Simulation summary

r2SCAN+rVV10 gives Se<sub>0.73</sub>Ge<sub>0.27</sub> glass (remark: a learned potential made the glass; this method failed its lab check; its conductivities tend to be low) an Allen-Feldman thermal conductivity at 100 K of 0.122 W/(m K), an Allen-Feldman thermal conductivity at 150 K of 0.132 W/(m K), an Allen-Feldman thermal conductivity at 200 K of 0.136 W/(m K), an Allen-Feldman thermal conductivity at 250 K of 0.139 W/(m K), an Allen-Feldman thermal conductivity at 400 K of 0.142 W/(m K) and an Allen-Feldman thermal conductivity at 500 K of 0.142 W/(m K).

r2SCAN+rVV10 gives La<sub>0.89</sub>Al<sub>0.11</sub>O<sub>x</sub> glass (remark: a learned potential made the glass; this method failed its lab check; its conductivities tend to be low) an Allen-Feldman thermal conductivity at 600 K of 0.783 W/(m K).

r2SCAN+rVV10 predicts that amorphous C51Si31H18 at 2.512 g/cm³ (remark: a learned potential made the glass; this method failed its lab check; its conductivities tend to be low) has an Allen-Feldman thermal conductivity at 600 K of 1.30 W/(m K).

r2SCAN+rVV10 predicts that amorphous Ge13Se65Te22 (remark: a learned potential made the glass; this method failed its lab check; its conductivities tend to be low) has an Allen-Feldman thermal conductivity at 100 K of 0.114 W/(m K), an Allen-Feldman thermal conductivity at 150 K of 0.119 W/(m K), an Allen-Feldman thermal conductivity at 200 K of 0.120 W/(m K), an Allen-Feldman thermal conductivity at 250 K of 0.121 W/(m K), an Allen-Feldman thermal conductivity at 400 K of 0.122 W/(m K) and an Allen-Feldman thermal conductivity at 500 K of 0.123 W/(m K).

r2SCAN+rVV10 predicts that La<sub>0.88</sub>Al<sub>0.12</sub>O<sub>x</sub> glass (remark: a learned potential made the glass; this method failed its lab check; its conductivities tend to be low) has an Allen-Feldman thermal conductivity at 100 K of 0.431 W/(m K), an Allen-Feldman thermal conductivity at 150 K of 0.558 W/(m K), an Allen-Feldman thermal conductivity at 200 K of 0.637 W/(m K), an Allen-Feldman thermal conductivity at 250 K of 0.686 W/(m K), an Allen-Feldman thermal conductivity at 400 K of 0.755 W/(m K) and an Allen-Feldman thermal conductivity at 500 K of 0.774 W/(m K).

r2SCAN+rVV10 gives amorphous Bi21Si10Te69 oxide (remark: a learned potential made the glass; this method failed its lab check; its conductivities tend to be low) an Allen-Feldman thermal conductivity at 600 K of 0.536 W/(m K).

r2SCAN+rVV10 predicts that amorphous Si40Al36La24 oxide (remark: a learned potential made the glass; this method failed its lab check; its conductivities tend to be low) has an Allen-Feldman thermal conductivity at 600 K of 0.934 W/(m K).

r2SCAN+rVV10 predicts that Te<sub>0.71</sub>Ge<sub>0.29</sub> glass (remark: a learned potential made the glass; this method failed its lab check; its conductivities tend to be low) has an Allen-Feldman thermal conductivity at 600 K of 0.131 W/(m K).

r2SCAN+rVV10 gives Al<sub>0.8</sub>P<sub>0.2</sub>O<sub>1.7</sub> glass (remark: a learned potential made the glass; this method failed its lab check; its conductivities tend to be low) an Allen-Feldman thermal conductivity at 600 K of 1.37 W/(m K).

r2SCAN+rVV10 predicts that Zn<sub>0.65</sub>Ga<sub>0.35</sub>O<sub>1.18</sub> glass (remark: a learned potential made the glass; this method failed its lab check; its conductivities tend to be low) has an Allen-Feldman thermal conductivity at 600 K of 0.870 W/(m K).

r2SCAN+rVV10 gives In<sub>0.42</sub>Zn<sub>0.35</sub>Ga<sub>0.23</sub>O<sub>x</sub> glass (remark: a learned potential made the glass; this method failed its lab check; its conductivities tend to be low) an Allen-Feldman thermal conductivity at 100 K of 0.453 W/(m K), an Allen-Feldman thermal conductivity at 150 K of 0.586 W/(m K), an Allen-Feldman thermal conductivity at 200 K of 0.676 W/(m K), an Allen-Feldman thermal conductivity at 250 K of 0.738 W/(m K), an Allen-Feldman thermal conductivity at 400 K of 0.830 W/(m K) and an Allen-Feldman thermal conductivity at 500 K of 0.857 W/(m K).

r2SCAN+rVV10 predicts that amorphous Zr51Al37La12 oxide (remark: a learned potential made the glass; this method failed its lab check; its conductivities tend to be low) has an Allen-Feldman thermal conductivity at 100 K of 0.444 W/(m K), an Allen-Feldman thermal conductivity at 150 K of 0.645 W/(m K), an Allen-Feldman thermal conductivity at 200 K of 0.795 W/(m K), an Allen-Feldman thermal conductivity at 250 K of 0.902 W/(m K), an Allen-Feldman thermal conductivity at 400 K of 1.08 W/(m K) and an Allen-Feldman thermal conductivity at 500 K of 1.13 W/(m K).

r2SCAN+rVV10 predicts that As<sub>0.39</sub>Te<sub>0.33</sub>Se<sub>0.28</sub> glass (remark: a learned potential made the glass; this method failed its lab check; its conductivities tend to be low) has an Allen-Feldman thermal conductivity at 100 K of 0.128 W/(m K), an Allen-Feldman thermal conductivity at 150 K of 0.133 W/(m K), an Allen-Feldman thermal conductivity at 200 K of 0.135 W/(m K), an Allen-Feldman thermal conductivity at 250 K of 0.136 W/(m K), an Allen-Feldman thermal conductivity at 400 K of 0.137 W/(m K) and an Allen-Feldman thermal conductivity at 500 K of 0.138 W/(m K).

r2SCAN+rVV10 gives Sn<sub>0.36</sub>In<sub>0.28</sub>Zn<sub>0.18</sub>Zr<sub>0.18</sub>O<sub>1.68</sub> glass (remark: a learned potential made the glass; this method failed its lab check; its conductivities tend to be low) an Allen-Feldman thermal conductivity at 100 K of 0.455 W/(m K), an Allen-Feldman thermal conductivity at 150 K of 0.612 W/(m K), an Allen-Feldman thermal conductivity at 200 K of 0.723 W/(m K), an Allen-Feldman thermal conductivity at 250 K of 0.799 W/(m K), an Allen-Feldman thermal conductivity at 400 K of 0.918 W/(m K) and an Allen-Feldman thermal conductivity at 500 K of 0.953 W/(m K).

r2SCAN+rVV10 predicts that amorphous C54B26Si11N9 at 2.165 g/cm³ (remark: a learned potential made the glass; this method failed its lab check; its conductivities tend to be low) has an Allen-Feldman thermal conductivity at 100 K of 0.434 W/(m K), an Allen-Feldman thermal conductivity at 150 K of 0.727 W/(m K), an Allen-Feldman thermal conductivity at 200 K of 0.979 W/(m K), an Allen-Feldman thermal conductivity at 250 K of 1.18 W/(m K), an Allen-Feldman thermal conductivity at 400 K of 1.56 W/(m K) and an Allen-Feldman thermal conductivity at 500 K of 1.70 W/(m K).

r2SCAN+rVV10 predicts that Se<sub>0.51</sub>As<sub>0.22</sub>Ge<sub>0.21</sub>S<sub>0.06</sub> glass (remark: a learned potential made the glass; this method failed its lab check; its conductivities tend to be low) has an Allen-Feldman thermal conductivity at 600 K of 0.159 W/(m K).

r2SCAN+rVV10 predicts that amorphous Si55N22H17O6 at 2.617 g/cm³ (remark: a learned potential made the glass; this method failed its lab check; its conductivities tend to be low) has an Allen-Feldman thermal conductivity at 600 K of 0.927 W/(m K).

r2SCAN+rVV10 predicts that Sn<sub>0.56</sub>Si<sub>0.2</sub>Mg<sub>0.19</sub>Ga<sub>0.05</sub>O<sub>1.78</sub> glass (remark: a learned potential made the glass; this method failed its lab check; its conductivities tend to be low) has an Allen-Feldman thermal conductivity at 100 K of 0.409 W/(m K), an Allen-Feldman thermal conductivity at 150 K of 0.556 W/(m K), an Allen-Feldman thermal conductivity at 200 K of 0.655 W/(m K), an Allen-Feldman thermal conductivity at 250 K of 0.723 W/(m K), an Allen-Feldman thermal conductivity at 400 K of 0.830 W/(m K) and an Allen-Feldman thermal conductivity at 500 K of 0.862 W/(m K).

r2SCAN+rVV10 gives Ta<sub>0.51</sub>Ti<sub>0.28</sub>Al<sub>0.16</sub>Nb<sub>0.05</sub>O<sub>2.2</sub> glass (remark: a learned potential made the glass; this method failed its lab check; its conductivities tend to be low) an Allen-Feldman thermal conductivity at 100 K of 0.379 W/(m K), an Allen-Feldman thermal conductivity at 150 K of 0.531 W/(m K), an Allen-Feldman thermal conductivity at 200 K of 0.643 W/(m K), an Allen-Feldman thermal conductivity at 250 K of 0.726 W/(m K), an Allen-Feldman thermal conductivity at 400 K of 0.871 W/(m K) and an Allen-Feldman thermal conductivity at 500 K of 0.919 W/(m K).

r2SCAN+rVV10 gives Sn<sub>0.44</sub>Al<sub>0.3</sub>Si<sub>0.14</sub>In<sub>0.12</sub>O<sub>1.79</sub> glass (remark: a learned potential made the glass; this method failed its lab check; its conductivities tend to be low) an Allen-Feldman thermal conductivity at 100 K of 0.410 W/(m K), an Allen-Feldman thermal conductivity at 150 K of 0.562 W/(m K), an Allen-Feldman thermal conductivity at 200 K of 0.671 W/(m K), an Allen-Feldman thermal conductivity at 250 K of 0.748 W/(m K), an Allen-Feldman thermal conductivity at 400 K of 0.873 W/(m K) and an Allen-Feldman thermal conductivity at 500 K of 0.913 W/(m K).

r2SCAN+rVV10 gives amorphous Al67Si33 oxide (remark: a learned potential made the glass; this method failed its lab check; its conductivities tend to be low) an Allen-Feldman thermal conductivity at 100 K of 0.486 W/(m K), an Allen-Feldman thermal conductivity at 150 K of 0.734 W/(m K), an Allen-Feldman thermal conductivity at 200 K of 0.920 W/(m K), an Allen-Feldman thermal conductivity at 250 K of 1.06 W/(m K), an Allen-Feldman thermal conductivity at 400 K of 1.29 W/(m K) and an Allen-Feldman thermal conductivity at 500 K of 1.37 W/(m K).

r2SCAN+rVV10 gives silicon-carbon-nitrogen-hydrogen glass (13 at.% Si, 58 at.% C, 6 at.% N and 23 at.% H, 2.253 g/cc) (remark: a learned potential made the glass; this method failed its lab check; its conductivities tend to be low) an Allen-Feldman thermal conductivity at 100 K of 0.406 W/(m K), an Allen-Feldman thermal conductivity at 150 K of 0.649 W/(m K), an Allen-Feldman thermal conductivity at 200 K of 0.848 W/(m K), an Allen-Feldman thermal conductivity at 250 K of 1.01 W/(m K), an Allen-Feldman thermal conductivity at 400 K of 1.30 W/(m K) and an Allen-Feldman thermal conductivity at 500 K of 1.42 W/(m K).

r2SCAN+rVV10 gives Te<sub>0.62</sub>Ga<sub>0.17</sub>Sb<sub>0.15</sub>Se<sub>0.06</sub> glass (remark: a learned potential made the glass; this method failed its lab check; its conductivities tend to be low) an Allen-Feldman thermal conductivity at 100 K of 0.134 W/(m K), an Allen-Feldman thermal conductivity at 150 K of 0.139 W/(m K), an Allen-Feldman thermal conductivity at 200 K of 0.141 W/(m K), an Allen-Feldman thermal conductivity at 250 K of 0.142 W/(m K), an Allen-Feldman thermal conductivity at 400 K of 0.143 W/(m K) and an Allen-Feldman thermal conductivity at 500 K of 0.143 W/(m K).

r2SCAN+rVV10 gives As-Te-Ge glass (30 at.% Te and 20 at.% Ge, balance As) (remark: a learned potential made the glass; this method failed its lab check; its conductivities tend to be low) an Allen-Feldman thermal conductivity at 600 K of 0.157 W/(m K).